Calculated properties

Formula; Space group; System; Method; Remark; Result
otherwise H-covered Si(110); -; "band of the rock of SiH3 bonded to Ge (mixed with the rock of SiH3 bonded to Si; 2 modes per cell) at the reacting site after the step Si2H6(g) → SiH3* + SiH3* (at two bonded surface atoms (bare Si and bare Ge)), 1.3 nm² cell"; r2SCAN+rVV10; the product may have lower forms; weight of the assigned motion in the band 68 %
uncovered (0001) face of ruthenium; -; "C atom (bonded to 3 H and C; one of 6 alike) of intact adsorbed SiH2(NHtBu)2, surface concentration Γ = 0.63 nm⁻²"; PBEsol ΔSCF on r2SCAN+rVV10 geometries; "not checked against measurements; at best metastable, as a reacted form is lower"; core-level C 1s binding-energy shift (relative to C bonded to 3 H and C in gaseous SiH2(NHtBu)2, after adding the adsorbate-free surface's work function) -0.37 eV
amorphous GeO2; -; one HF molecule; transition-state theory on r2SCAN+rVV10; "not checked against measurements; a learned potential made the glass; may hold only below about 10^1 Pa; uncertain by an order of magnitude or more; a real film may be far more permeable; in some cells a lower path may be missing, or the gas reacts beyond the saddle, or one of the path's saddles is unconfirmed, so the barrier may be too low"; log10 P (P in mol m⁻¹ s⁻¹ Pa⁻¹, dilute gas, 25 °C, median of 5 cells) -12.5
isolated Co adatom on Al(110); -; -; transition-state theory on r2SCAN+rVV10; "this method missed its lab check on barriers; the adatom is metastable, as it's lower once it enters or rearranges the surface; the prefactor is assumed, and may be tenfold off"; "jump rate per path in the next-easiest direction after the easiest at 25 °C 3.1e-17 s⁻¹; jump rate per path in the next-easiest direction after the easiest at 100 °C 2.4e-11 s⁻¹; jump rate per path in the next-easiest direction after the easiest at 250 °C 0.00012 s⁻¹; jump rate per path in the next-easiest direction after the easiest at 400 °C 0.66 s⁻¹"
4H-SiC; -; Sc–Cl complex (Sc_Si–Cl_C), 4H structure, charge state -2, defect point group C1; HSE06 at r2SCAN's lattice; -; minimum Cl-Si bond distance at the defect site 2.134 Å
reaction Si2H6* → 2 SiH3* on Si-terminated tetragonal WSi2(112) precovered with 14.5 Si per nm²; -; lateral cell area: 1.24 nm²; optB88-vdW//rev-vdW-DF2; "the same calculation in rev-vdW-DF2 missed its lab check on clean surfaces' barriers; the surface itself rearranges; the layer rearranges into a lower form than its reference; the search may have missed a lower arrangement of the layer"; reverse activation barrier from the separately adsorbed products 3.26 eV
amorphous In-Ga oxide (In:Ga = 1:2); -; "O atom (bonded to 1 In and 2 Ga; 3.94 Å from the defect) at an O vacancy (charge +2; the missing O was bonded to 2 In and 2 Ga; nearest metals Ga at 2.3 Å, In at 2.4 Å, Ga at 2.4 Å, In at 2.4 Å and Ga at 3.3 Å)"; r2SCAN meta-GGA; "not checked against measurements; a learned potential made the glass; without the cell's charged background, about 0.2 eV higher per unit of positive charge; with the core hole its sign may differ"; "initial-state ΔBE(O 1s) vs. the O mean in the defect-free film -0.04 eV; defect-induced initial-state shift in the O 1s binding energy of the same atom 0.07 eV"
tin silicate model compound SiF3-OSn(OH)3 undergoing Si–O cleavage by OH⁻ in aqueous medium; -; 3 added explicit waters, c(etchant) = 1 mol/L, along the associative path; LC-ωPBE-D3(BJ)/SMD//B3LYP-D4; "this method missed its lab check; the metal has fewer neighbors than in many solids, so may react far more easily than its film; the metal may hold too few waters; forms with a further bridge, which can be much lower, were left out"; "effective activation Gibbs energy at 25 °C (maximum rise above the lowest preceding minimum, reactants included) 30.8 kJ mol⁻¹; log10(k_Eyring/s⁻¹) per bond at 25 °C with 1 mol/L etchant 7.4"
neutral loss of CO on electron ionization of gaseous Cr(C2H4)(CO)5 (products: Cr(C2H4)(CO)4⁺ + CO + 2 e⁻); -; -; PBE0-D3(BJ)//ωB97X-D3(BJ); "not checked against measurements; the double hybrid and the other functionals disagree; a ground state's spin is unsure"; 0 K thermochemical limit for the reaction 8.94 eV
the reaction Ni(Me-amd)2(g) → Ni(s) + 2 C2H4(g) + 4 HCN(g) + 3 H2(g); -; Me-amd: N,N'-dimethylacetamidinate; ωB97M(2) with measured sublimation enthalpies; the same calculation in ωB97M-V missed its lab check; enthalpy change of the reaction at 298 K 5.93 eV
HfSiO4; I41/amd; F–B complex (F_O–B_Si), charge -1, spin 1/2, about Cs symmetry, nucleus: B with 3 O at 1.44 to 1.46 Å, part of the defect and with the most spin; r2SCAN on HSE06 geometries; this charge is never the stable one; spin-up minus spin-down electron count in the atom's Voronoi cell 0.401 electrons
gaseous SnCp(OH); -; name: (cyclopentadienyl)(hydroxo)tin; G0W0@ωB97X-D3(BJ)//ωB97X-D3(BJ); not checked against measurements; "binding energy of occupied level 8, counted from the highest, with levels of like energy grouped 14.2 eV; binding energy of occupied level 9, counted from the highest, with levels of like energy grouped 16.2 eV; binding energy of occupied level 10, counted from the highest, with levels of like energy grouped 17.3 eV; binding energy of occupied level 11, counted from the highest, with levels of like energy grouped 17.9 eV; binding energy of occupied level 12, counted from the highest, with levels of like energy grouped 22.3 eV; binding energy of occupied level 13, counted from the highest, with levels of like energy grouped 26.7 eV"